Simulation summary

Compound, Symmetry, Theory, Calculated E_gap [eV]
C20H32O6, C2, r2SCAN+rVV10, 4.51
RuNiW2, P4/mmm, r2SCAN meta-GGA, 0.00